Computed values

Hg3STe2 in Cmc21, (100) surface, 6.7 Å film by DFT-HSE06 -> VBM depth below vacuum 5.86 eV
rubidium lithium fluoride (RbLi₂F₃) in I4/mmm, (100) surface plane, 7.7 Å slab by DFT-PBEsol -> VBM depth below vacuum 6.88 eV
barium calcium cadmium arsenide (BaCaCdAs₂) in Cmc2₁, (100) surface plane, 6.6 Å slab by DFT-HSE06 -> VBM depth below vacuum 4.02 eV
AsP, freestanding sheet by DFT-r2SCAN -> VBM depth below vacuum 6.01 eV
SnGeSSe3 in Cm, sheet, 2 layers by rVV10 (remark: doubtful) -> VBM depth below vacuum 5.83 eV
magnesium zinc nitride (Mg₂ZnN₂) in I4/mmm, (110) surface plane, 6.6 Å slab by DFT-HSE06 -> VBM depth below vacuum 4.93 eV
AgBiSF₂ in Cmcm, (100) surface plane, 5.7 Å slab by DFT-PBEsol -> VBM depth below vacuum 6.36 eV
radium calcium arsenide (RaCa₂As₂) in P3̄m1, (112̄0) surface plane, 12.2 Å slab by DFT-r2SCAN -> VBM depth below vacuum 3.69 eV
ordered Mg₀.₅Zn₀.₅O, (001)-cut slab, slab thickness ca. 12 Å, Miller indices {110} in the underlying cubic lattice, Cd substitution at the outermost Zn positions by r2SCAN+D3(BJ) -> VBM depth below vacuum 4.41 eV
ordered MoS₀.₅SeTe₀.₅, freestanding sheet by r2SCAN+D3(BJ)-ATM (remark: doubtful) -> VBM depth below vacuum 5.10 eV
β-TeI, freestanding sheet, N = 2 layers by rev-vdW-DF2 -> VBM depth below vacuum 5.91 eV
BaTiO3 in P21/m, (001) surface, 12.6 Å film by DFT-r2SCAN -> VBM depth below vacuum 5.36 eV
lanthanum cobalt aluminum oxide (La₂CoAlO₆) in R3̄, (112̄0) surface plane, 5.4 Å slab by r2SCAN+rVV10 -> VBM depth below vacuum 5.49 eV
ordered Cd₀.₅Zn₀.₅Se in Pmn2₁, (100) surface plane, 6.2 Å slab by rev-vdW-DF2 -> VBM depth below vacuum 6.00 eV
AuAsO₃ in C2/m, (100) surface plane, 7.3 Å slab by DFT-r2SCAN -> VBM depth below vacuum 5.96 eV
calcium bismuth oxide (CaBi₂O₆) in P3̄1m, (112̄0) surface plane, 11.1 Å slab by DFT-PBEsol -> VBM depth below vacuum 7.17 eV
ordered ZnS₀.₂Se₀.₄Te₀.₄ in I4̄m2, (100) surface plane, 4.1 Å slab by r2SCAN+D4 -> VBM depth below vacuum 5.36 eV
Pb₄SnSe₂Te₃ in I4mm, (100) surface plane, 6.7 Å slab by WC -> VBM depth below vacuum 4.29 eV
Ba₂GeO₂Te₂ in P2₁/m, (010) surface plane, 6.4 Å slab by DFT-HSE06 -> VBM depth below vacuum 5.53 eV
zirconium tin sulfide (ZrSn₄S₁₀), P-on-S substitution (site 2 of 5) in a sheet, 1/20 substitution by optB86b-vdW (remark: doubtful) -> VBM depth below vacuum 6.39 eV
CdZn3Se3Te in P3m1, (11-20) surface, 8.2 Å film by DFT-HSE06 -> VBM depth below vacuum 6.01 eV
cadmium tin chloride (CdSnCl₆) in R3̄, (112̄0) surface plane, 9.4 Å slab by BEEF-vdW -> VBM depth below vacuum 7.87 eV
strontium calcium zinc phosphide (SrCaZnP₂) in Cmc2₁, (010) surface plane, 8.0 Å slab by DFT-PBEsol -> VBM depth below vacuum 2.53 eV
potassium gold chloride (KAuCl₂) in C2/m, (100) surface plane, 12.2 Å slab by HISS -> VBM depth below vacuum 7.72 eV
Y2Se3 in R-3c, (10-11) surface, 8.8 Å film by DFT-PBEsol -> VBM depth below vacuum 6.36 eV
YScAl2N4 in R3m, (11-20) surface, 7.8 Å film by DFT-HSE06 -> VBM depth below vacuum 4.07 eV
cesium beryllium fluoride (CsBeF₃) in P2₁2₁2₁, (001) surface plane, 19.4 Å slab by HISS -> VBM depth below vacuum 9.58 eV
Ga5PAs3Sb in R3m, (11-20) surface, 8.1 Å film by DFT-r2SCAN -> VBM depth below vacuum 5.14 eV
ordered HgSe₀.₂Te₀.₈ in I4̄, (100) surface plane, 5.1 Å slab by DFT (LDA) -> VBM depth below vacuum 5.28 eV
francium potassium chromium oxide (FrK₂CrO₄) in I4̄2m, (100) surface plane, 6.4 Å slab by DFT-r2SCAN -> VBM depth below vacuum 1.53 eV
ordered Ga₀.₆Al₀.₄P in Imm2, (010) surface plane, 9.6 Å slab by TPSS -> VBM depth below vacuum 5.59 eV
RuSbAs in P2₁/c, (010) surface plane, 12.8 Å slab by DFT-PBEsol -> VBM depth below vacuum 4.87 eV